Simulation summary

Task: estimate the r2SCAN meta-GGA result for Ba12RhPd6 (R-3).
Answer: Ba 5p orbital occupancy per atom 6.0, mean energy of the filled barium 5p states measured from the Fermi level -14.10 eV, Rh 4d orbital occupancy per atom 9.1, mean energy of the filled rhodium 4d states measured from the Fermi level -1.87 eV, Pd 4d orbital occupancy per atom 9.7 and mean energy of the filled palladium 4d states measured from the Fermi level -2.65 eV

Q: What does r2SCAN meta-GGA give for tetragonal SnY2LaC (#123)?
A: The La 5d orbital occupancy per atom is 2.2, the La 4f orbital occupancy per atom is 0.2, the mean energy of the filled lanthanum 4f states measured from the Fermi level is -1.87 eV, the Y 4d orbital occupancy per atom is 1.9, the Sn 5s orbital occupancy per atom is 1.4 and the mean energy of the filled tin 5s states measured from the Fermi level is -7.49 eV.

Task: estimate the r²SCAN+rVV10 result for RbCuPuTe3 (Cmcm).
Answer: Rb 4p orbital occupancy per atom 6.0, occupied Rb 4p band center relative to the valence band maximum -11.17 eV, Cu 3d orbital occupancy per atom 9.8, occupied Cu 3d band center relative to the valence band maximum -2.14 eV, Pu 6d orbital occupancy per atom 2.5 and Pu 5f orbital occupancy per atom 5.2

Task: estimate the r2SCAN meta-GGA result for La3Au2Si3 (Cmcm).
Answer: La 5d orbital occupancy per atom 2.1, mean energy of the filled lanthanum 5d states measured from the Fermi level -2.43 eV, La 4f orbital occupancy per atom 0.2, mean energy of the filled lanthanum 4f states measured from the Fermi level -1.99 eV, Au 5d orbital occupancy per atom 9.5 and mean energy of the filled gold 5d states measured from the Fermi level -5.50 eV

Q: What does r2SCAN meta-GGA give for orthorhombic NiMnLa2Ge4 (#38)?
A: The Ni 3d orbital occupancy per atom is 8.9, the mean energy of the filled nickel 3d states measured from the Fermi level is -2.14 eV, the Ge 4s orbital occupancy per atom is 1.4, the mean energy of the filled germanium 4s states measured from the Fermi level is -8.87 eV, the Ge 4p orbital occupancy per atom is 2.9 and the mean energy of the filled germanium 4p states measured from the Fermi level is -3.04 eV.

Task: estimate the r2SCAN meta-GGA result for tetragonal InCu2BS4 (#82).
Answer: S 3p orbital occupancy per atom 4.6 and occupied S 3p band center relative to the valence band maximum -4.26 eV

Task: estimate the r2SCAN meta-GGA result for monoclinic Zn6Au2Cu (#12).
Answer: Cu 3d orbital occupancy per atom 9.8, mean energy of the filled copper 3d states measured from the Fermi level -3.18 eV, Au 5d orbital occupancy per atom 9.8, mean energy of the filled gold 5d states measured from the Fermi level -5.62 eV, Zn 3d orbital occupancy per atom 10 and mean energy of the filled zinc 3d states measured from the Fermi level -8.04 eV

Task: estimate the r²SCAN+U result for monoclinic WCuCa2O6 (#14).
Answer: Cu 3d orbital occupancy per atom 9.2, occupied Cu 3d band center relative to the valence band maximum -3.50 eV, W 5d orbital occupancy per atom 3.0, occupied W 5d band center relative to the valence band maximum -4.54 eV, O 2p orbital occupancy per atom 5.1 and occupied O 2p band center relative to the valence band maximum -2.58 eV

Q: What does r2SCAN meta-GGA give for monoclinic Mo3W4V4 (#12)?
A: The V 3d orbital occupancy per atom is 3.9, the mean energy of the filled vanadium 3d states measured from the Fermi level is -1.58 eV, the W 5d orbital occupancy per atom is 5.0, the mean energy of the filled tungsten 5d states measured from the Fermi level is -2.58 eV, the Mo 4d orbital occupancy per atom is 5.3 and the mean energy of the filled molybdenum 4d states measured from the Fermi level is -2.51 eV.

Task: estimate the r2SCAN meta-GGA result for monoclinic GaLa2N3 (#15).
Answer: La 5d orbital occupancy per atom 1.5, occupied La 5d band center relative to the valence band maximum -2.08 eV, La 4f orbital occupancy per atom 0.2, occupied La 4f band center relative to the valence band maximum -1.21 eV, Ga 4s orbital occupancy per atom 0.7 and occupied Ga 4s band center relative to the valence band maximum -7.80 eV

Task: estimate the r2SCAN meta-GGA result for Ta5Mo3 (P2/m).
Answer: Ta 5d orbital occupancy per atom 3.9, mean energy of the filled tantalum 5d states measured from the Fermi level -2.02 eV, Mo 4d orbital occupancy per atom 5.3 and mean energy of the filled molybdenum 4d states measured from the Fermi level -2.03 eV

Q: What does r2SCAN meta-GGA give for Ba3In2O5F2 (I4/mmm)?
A: The Ba 5p orbital occupancy per atom is 5.9, the occupied Ba 5p band center relative to the valence band maximum is -11.35 eV, the In 5s orbital occupancy per atom is 0.5, the occupied In 5s band center relative to the valence band maximum is -5.30 eV, the In 5p orbital occupancy per atom is 0.7 and the occupied In 5p band center relative to the valence band maximum is -3.25 eV.